Computed values

Within GFN1-xTB (tight binding), ordered CoGe0.25Si0.75 (space group R3) (under 1.5 GPa) (remark: without LO-TO splitting) is found to have a highest Γ-point phonon frequency of 419 cm-1.

Within CHGNet 0.3.0 (machine-learned potential), L10 NiFe (ε_biax = +1% in the (001) plane) (remark: without LO-TO splitting) is found to have a highest Γ-point phonon frequency of 154 cm-1.

Within EAM (force field), PdAg3 (space group I4/mmm) (+3% [001] uniaxial strain, lateral dimensions fixed) (remark: without LO-TO splitting) is found to have a highest Γ-point phonon frequency of 171 cm-1.

Within PET-OMAD-S (machine-learned potential), half-Heusler NbCoSb (space group F-43m) (ε_biax = +0.8% in the (001) plane) (remark: without LO-TO splitting) is found to have a highest Γ-point phonon frequency of 219 cm-1.

Within GGA-PBEsol, ZrCd2 (space group Fd-3m) (remark: without LO-TO splitting) is found to have a highest Γ-point phonon frequency of 252 cm-1.

Within GGA-PBE, TiW (space group Cmmm) (ε_biax = -2% in the (001) plane) (remark: without LO-TO splitting) is found to have a highest Γ-point phonon frequency of 239 cm-1.

Within GGA-PBE, Mg2PCl (space group P3m1) (remark: without LO-TO splitting) is found to have a highest Γ-point phonon frequency of 339 cm-1.

Li2CuBr3 (space group P-3m1) was studied in PET-MAD-S 1.6 (machine-learned potential) (remark: without LO-TO splitting), where its highest Γ-point phonon frequency equals 350 cm-1.